According to r2SCAN+rVV10 on rescaled r2SCAN geometries, the O_i defect in N3Nb4 (space group I4/mmm) (lowest-energy site, O referenced to H2O with H2 as by-product) (remark: not checked against measurements; the lowest interstitial has a host atom off its site, which may take a high barrier to reach; in the undisturbed crystal it would dissolve less, bind to vacancies more strongly and perhaps move faster) has a dissolution energy neglecting zero-point vibrations of -0.29 eV and an energy of solution corrected for zero-point vibrations using r2SCAN frequencies of -0.52 eV.